Computed values

Compound & Space group & Functional & Result \\
\hline
Zr$_4$SiSb$_7$ & Pm, monoclinic & r2SCAN meta-GGA & average Zr Bader charge 1.46 e; average Si Bader charge -0.57 e; average Sb Bader charge -0.75 e \\
Cu$_{10}$Ni$_2$Ca & Fmmm, orthorhombic & r2SCAN meta-GGA & average Ca Bader charge 1.39 e; average Ni Bader charge -0.24 e; average Cu Bader charge -0.09 e \\
HfSc$_2$Ca$_3$As$_6$ & C2/m, monoclinic & r2SCAN meta-GGA & average Ca Bader charge 1.42 e; average Sc Bader charge 1.68 e; average Hf Bader charge 1.87 e; average As Bader charge -1.58 e \\
Ga$_2$Pd$_6$As & P$\bar{6}$2m, hexagonal & r2SCAN meta-GGA & average Pd Bader charge -0.23 e; average Ga Bader charge 0.62 e; average As Bader charge 0.13 e \\
CeTl$_2$Sb$_2$S$_6$ & C2/m, monoclinic & r2SCAN+rVV10 & average Tl Bader charge 0.63 e; average Ce Bader charge 1.93 e; average Sb Bader charge 1.31 e; average S Bader charge -0.97 e \\
Au$_4$Ca$_2$Ba & Immm, orthorhombic & r2SCAN meta-GGA & average Ba Bader charge 1.35 e; average Ca Bader charge 1.42 e; average Au Bader charge -1.05 e \\
Ru$_{10}$Ta$_3$Sc$_3$B$_4$ & Amm2, orthorhombic & r2SCAN meta-GGA & average Sc Bader charge 1.61 e; average Ta Bader charge 1.32 e; average Ru Bader charge -0.75 e; average B Bader charge -0.32 e \\
inverse perovskite SrLiH$_3$ & Pm$\bar{3}$m, cubic & r2SCAN meta-GGA & average Li Bader charge 0.86 e; average Sr Bader charge 1.48 e; average H Bader charge -0.78 e \\